Computed values

r²SCAN+rVV10 run on Nb5In2 in I4/mmm finished: density = 8.73 g/cm³, energy above competing phases = 21 meV/atom, cohesive energy = 5.67 eV/atom, states at Fermi level = 0.57 per eV per atom
r²SCAN run on scandium nickel silicide ScNi3Si2 in No. 12 finished: density = 5.90 g/cm³, energy above competing phases = 7 meV/atom, cohesive energy = 5.31 eV/atom, states at Fermi level = 0.50 per eV per atom
PBEsol run on Zr3Zn in I4/mmm finished: density = 7.11 g/cm³, energy above competing phases = 12 meV/atom, states at Fermi level = 0.55 per eV per atom
PBEsol run on hafnium nitride Hf5N2 in No. 15 finished: density = 13.55 g/cm³, energy above competing phases = 17 meV/atom, states at Fermi level = 0.58 per eV per atom
r²SCAN+rVV10 run on mercury zinc manganese telluride Hg8Zn3MnTe12 in No. 1 finished: density = 7.20 g/cm³, energy above competing phases = 8 meV/atom, cohesive energy = 2.13 eV/atom
r²SCAN run on titanium manganese cobalt boride Ti2MnCo5B2 in No. 127 finished: density = 7.39 g/cm³, energy above competing phases = 32 meV/atom, cohesive energy = 5.32 eV/atom, states at Fermi level = 0.32 per eV per atom
r²SCAN run on Ca2Ir in Fm-3m finished: density = 5.68 g/cm³, energy above competing phases = 140 meV/atom, cohesive energy = 4.00 eV/atom, states at Fermi level = 0.90 per eV per atom
r²SCAN+rVV10 run on Na2MgBr2Cl2 in Pbam finished: density = 2.98 g/cm³, energy above competing phases = 43 meV/atom, cohesive energy = 3.32 eV/atom
r²SCAN run on copper cadmium zinc oxide CuCd24Zn7O32 in No. 8 finished: density = 6.46 g/cm³, energy above competing phases = 75 meV/atom, cohesive energy = 3.29 eV/atom
r²SCAN run on KAgO in I4/mmm finished: density = 4.11 g/cm³, energy above competing phases = -58 meV/atom, cohesive energy = 3.07 eV/atom; vs measured: KAgO (tetragonal, I-4): density 4.04 g/cm³ (X-ray density)
PBEsol run on Rh2Pd13 in P-3m1 finished: density = 12.22 g/cm³, energy above competing phases = 8 meV/atom, states at Fermi level = 2.09 per eV per atom
r²SCAN run on Bi4As2Se3 in No. 164 finished: density = 7.81 g/cm³, energy above competing phases = 34 meV/atom, cohesive energy = 2.71 eV/atom
r²SCAN run on La3BeScS7 in P63 finished: density = 4.16 g/cm³, energy above competing phases = 59 meV/atom, cohesive energy = 5.55 eV/atom
r²SCAN run on Zn7Hf8SbF48 in P-1 finished: density = 4.93 g/cm³, energy above competing phases = 55 meV/atom, cohesive energy = 5.10 eV/atom
vdW-DF3-opt2 run on Bi2Se2S in No. 166 finished: density = 7.26 g/cm³, energy above competing phases = -6 meV/atom
PBEsol run on intermetallic Ti3Cu4 in No. 139 finished: density = 7.02 g/cm³, energy above competing phases = -2 meV/atom, states at Fermi level = 0.50 per eV per atom
r²SCAN+rVV10 run on silver bismuth telluride AgBi3Te5 in No. 156 finished: density = 7.85 g/cm³, energy above competing phases = 19 meV/atom, cohesive energy = 2.81 eV/atom
r²SCAN+rVV10 run on zinc indium gallium oxide ZnInGaO4 in No. 160 finished: density = 6.45 g/cm³, energy above competing phases = 24 meV/atom, cohesive energy = 4.61 eV/atom; vs measured: ZnInGaO4 (amorphous): density 5.9 g/cm³ (film, X-ray reflectivity)
PBEsol run on intermetallic Dy4Cd in No. 139 finished: density = 9.15 g/cm³, energy above competing phases = 18 meV/atom, states at Fermi level = 1.44 per eV per atom
r²SCAN run on intermetallic Cu4In in No. 74 finished: density = 9.12 g/cm³, energy above competing phases = 42 meV/atom, cohesive energy = 3.58 eV/atom, states at Fermi level = 0.30 per eV per atom
r²SCAN+rVV10 run on indium aluminum antimonide InAl2Sb3 in No. 9 finished: density = 4.80 g/cm³, energy above competing phases = 1 meV/atom, cohesive energy = 3.31 eV/atom
HSE06 run on erbium manganese oxide ErMn2O5 in No. 55 finished: density = 6.95 g/cm³, energy above competing phases = -47 meV/atom; vs measured: density 6.81 g/cm³ (X-ray)
r²SCAN run on intermetallic Ru2Sn3 in No. 121 finished: density = 7.95 g/cm³, energy above competing phases = 179 meV/atom, cohesive energy = 4.41 eV/atom, states at Fermi level = 0.85 per eV per atom
r²SCAN run on Mg3ZnS4 in Pmn21, no spin finished: density = 2.53 g/cm³, cohesive energy = 3.77 eV/atom